hexagonal RbAgBrF in P-6m2 / r2SCAN+rVV10 / electron mass (in the ab plane) 0.29 m_e / electron mass (along c) 0.40 m_e
monoclinic Ce2MnO2Te2 in C2/m / r²SCAN / electron mass (along b) 0.65 m_e / electron mass (at 3° from the normal to the ab plane) 1.9 m_e / electron mass (at 3° from a) 3.2 m_e
rhombohedral yttrium bismuth oxide YBiO3 in R3c / r²SCAN / electron mass (in the ab plane) 0.91 m_e / electron mass (along c) 0.73 m_e
monoclinic K2MoBr5Cl in C2 / r2SCAN+U+rVV10 / electron mass (along a) 0.89 m_e / electron mass (along b) 0.90 m_e